Task: estimate the r²SCAN result for rhombohedral KIO3 [R3m].
Answer: crystal density 3.98 g/cm³, energy relative to competing phases 8 meV/atom and cohesive energy (E_coh) 3.11 eV/atom
Experimentally, KIO3 (P1) has a density of 3930 kg/m³ (305 K).

Q: What does vdW-DF3-opt2 give for AlSiTe₃ [P3̄1m]?
A: The crystal density is 5.04 g/cm³ and the energy relative to competing phases is -35 meV/atom.

Q: What does r²SCAN give for MoH [Fm3̄m]?
A: The crystal density is 9.24 g/cm³, the energy relative to competing phases is 61 meV/atom, the cohesive energy (E_coh) is 3.92 eV/atom and the density of states at the Fermi level is 0.47 per eV per atom.

Task: estimate the r²SCAN+rVV10 result for Pb₃GeO₅ [P1].
Answer: crystal density 8.58 g/cm³, energy relative to competing phases -7 meV/atom and cohesive energy (E_coh) 4.58 eV/atom

Task: estimate the r²SCAN result for InCuF₆ [R3̄].
Answer: crystal density 4.87 g/cm³, energy relative to competing phases 9 meV/atom and cohesive energy (E_coh) 3.67 eV/atom

Task: estimate the r²SCAN result for Cd₅Mg₂Te₂Se₅ [Imm2].
Answer: crystal density 5.03 g/cm³ and energy relative to competing phases 17 meV/atom

Task: estimate the r²SCAN+U result for Fe₂Rb₃Cs₄F₁₁ [I4/mmm].
Answer: crystal density 4.48 g/cm³ and energy relative to competing phases 10 meV/atom

Q: What does GGA-PBE give for La₂GeI₂ [P3̄m1]?
A: The crystal density is 4.86 g/cm³, the energy relative to competing phases is -21 meV/atom and the cohesive energy (E_coh) is 4.27 eV/atom.

Q: What does r²SCAN give for CaFeN [P42/mmc]?
A: The crystal density is 3.89 g/cm³, the energy relative to competing phases is 39 meV/atom, the cohesive energy (E_coh) is 4.55 eV/atom and the density of states at the Fermi level is 0.01 per eV per atom.

Q: What does GGA-PBEsol give for NaRe2O6 [P4/mmm]?
A: The crystal density is 7.49 g/cm³ and the density of states at the Fermi level is 0.23 per eV per atom.

Q: What does r²SCAN+rVV10 give for ThSeS [P2₁/c]?
A: The crystal density is 6.73 g/cm³, the energy relative to competing phases is 121 meV/atom and the cohesive energy (E_coh) is 6.17 eV/atom.

Q: What does r²SCAN give for pyrite-type RuSe₂?
A: The crystal density is 8.08 g/cm³ and the cohesive energy (E_coh) is 4.31 eV/atom.
Experiment gives it a density of 8.25 g/cm³ (pyrite) and a cohesive energy of 4.59 eV per atom (heats of formation).

Q: What does r²SCAN give for CdCrO3(SO4) [P-1]?
A: The crystal density is 3.02 g/cm³ and the cohesive energy (E_coh) is 4.30 eV/atom.

Task: estimate the r²SCAN result for SrNi4Si2 [I4/mcm].
Answer: crystal density 6.42 g/cm³, cohesive energy (E_coh) 4.67 eV/atom and density of states at the Fermi level 0.55 per eV per atom

Task: estimate the r²SCAN result for GaHoO₃ [Cmcm].
Answer: crystal density 8.78 g/cm³

Task: estimate the r²SCAN result for RhLi₂B [P6₃/mmc].
Answer: crystal density 3.82 g/cm³, energy relative to competing phases 162 meV/atom, cohesive energy (E_coh) 3.92 eV/atom and density of states at the Fermi level 0.30 per eV per atom

Q: What does r²SCAN+rVV10 give for P [P6/mmm]?
A: The crystal density is 3.53 g/cm³, the energy relative to competing phases is 526 meV/atom, the cohesive energy (E_coh) is 3.02 eV/atom and the density of states at the Fermi level is 0.39 per eV per atom.
Experimentally, P (P4 molecular solid) has a density of 1.82 g/cm³ (298 K). Experimentally, P (phase not stated) has a cohesive energy of 332 kJ/mol, or 3.44 eV per atom.

Q: What does r²SCAN+rVV10 give for Li5NS [P4/mmm]?
A: The crystal density is 1.80 g/cm³, the energy relative to competing phases is 17 meV/atom and the cohesive energy (E_coh) is 3.18 eV/atom.

Q: What does r²SCAN give for La₂Cm₄O₉ [P31m]?
A: The crystal density is 10.09 g/cm³, the energy relative to competing phases is 7 meV/atom and the cohesive energy (E_coh) is 6.79 eV/atom.

Task: estimate the r²SCAN+U result for Ni7O8 [P2/m].
Answer: crystal density 6.25 g/cm³, energy relative to competing phases 77 meV/atom and density of states at the Fermi level 0.23 per eV per atom

Q: What does r²SCAN give for Sc₃Fe₅O₁₂ [P1]?
A: The crystal density is 4.71 g/cm³, the energy relative to competing phases is 62 meV/atom and the cohesive energy (E_coh) is 5.91 eV/atom.

Q: What does r²SCAN give for Ag₂RhO₆As [P1̄]?
A: The crystal density is 6.24 g/cm³, the energy relative to competing phases is 96 meV/atom and the cohesive energy (E_coh) is 3.85 eV/atom.

Q: What does r²SCAN give for Pt₂CrW [Pmm2]?
A: The crystal density is 17.39 g/cm³, the cohesive energy (E_coh) is 5.97 eV/atom and the density of states at the Fermi level is 0.89 per eV per atom.

Q: What does r²SCAN give for Fe₄Cu₃LiO₁₂ [Im3̄]?
A: The crystal density is 5.56 g/cm³, the cohesive energy (E_coh) is 4.54 eV/atom and the density of states at the Fermi level is 0.19 per eV per atom.

Q: What does r²SCAN give for Pt₄Sc₅Li₃Si₄ [P4̄3m]?
A: The crystal density is 7.72 g/cm³, the energy relative to competing phases is 138 meV/atom, the cohesive energy (E_coh) is 5.01 eV/atom and the density of states at the Fermi level is 0.24 per eV per atom.

Q: What does r²SCAN+U+rVV10 give for VCrRb₂Cl₆ [I4/m]?
A: The crystal density is 3.27 g/cm³ and the energy relative to competing phases is 26 meV/atom.

Q: What does r²SCAN give for MnScH₈ [I4̄] (without spin polarization)?
A: The crystal density is 2.54 g/cm³ and the cohesive energy (E_coh) is 2.74 eV/atom.

Q: What does BEEF-vdW give for hexagonal La2O3 [P-3m1]?
A: The crystal density is 6.42 g/cm³.
When it is measured, the density is 6.51 g/cm³ (theoretical full density).

Q: What does r²SCAN+U give for FeHg₂Ca₂O₅ [C2/m]?
A: The crystal density is 6.53 g/cm³ and the energy relative to competing phases is 34 meV/atom.

Task: estimate the r²SCAN result for Sc₂GdB₆ [P6/mmm].
Answer: crystal density 5.33 g/cm³, cohesive energy (E_coh) 6.24 eV/atom and density of states at the Fermi level 0.28 per eV per atom

Task: estimate the r²SCAN result for Mn₃SeS₂ [Immm].
Answer: crystal density 4.70 g/cm³, energy relative to competing phases 52 meV/atom and cohesive energy (E_coh) 4.03 eV/atom

Task: estimate the r²SCAN+rVV10 result for Y₃Lu₂P₄ [R3̄m].
Answer: crystal density 5.80 g/cm³, cohesive energy (E_coh) 5.66 eV/atom and density of states at the Fermi level 0.352 per eV per atom